Simulation summary

With r²SCAN, we obtain for SrYMg<sub>2</sub> (No. 123) a mean atoms-in-molecules (AIM) basin volume for Sr of 23.3 Å³, a mean atoms-in-molecules (AIM) basin volume for Y of 27.0 Å³ and a mean atoms-in-molecules (AIM) basin volume for Mg of 38.0 Å³.

With r²SCAN, we obtain for Nb4FeCo (I422) a ⟨q<sub>Bader</sub>⟩(Nb) of 0.55 e, a ⟨q<sub>Bader</sub>⟩(Fe) of -0.97 e and a ⟨q<sub>Bader</sub>⟩(Co) of -1.22 e.

Calculations on Ba<sub>2</sub>Pt<sub>4</sub>Ga<sub>3</sub>Sn (No. 115) with r²SCAN yield an atomic volume of 21.8 A^3/atom.

With HSE, we obtain for Li<sub>6</sub>Zr<sub>2</sub>O<sub>7</sub> (No. 15) a calculated minimum direct band gap of 5.75 eV and a calculated energy gap including spin-orbit interaction of 5.71 eV.

With r²SCAN, we obtain for RaF4 (R-3m) a c-axis electron effective mass of 1.0 m_0.

Calculations on Fe<sub>3</sub>Zn<sub>10</sub> (No. 42) with r²SCAN yield an iron 3d occupation number per atom of 7.0, an occupied Fe 3d band centre relative to E<sub>F</sub> of -2.47 eV, a zinc 3d occupation number per atom of 10 and an occupied Zn 3d band centre relative to E<sub>F</sub> of -7.60 eV.

With r²SCAN, we obtain for ScNi<sub>4</sub>In (No. 216) an unscreened Drude plasma energy of 3.51 eV, an energy of the lowest plasmon mode of 13.73 eV, a −ε′/ε″ (633 nm) of 0.35, a solar-weighted absorptance of an optically thick sample of 38 %, a light transmittance τ<sub>v</sub> of a 10 nm layer of 30 % and a mean interband ε″ (800–2500 nm) of 53.

With r²SCAN, we obtain for Sc<sub>5</sub>Zr (No. 189) a Zr atomic magnetic moment μ(Zr) of 0.19 μ_B.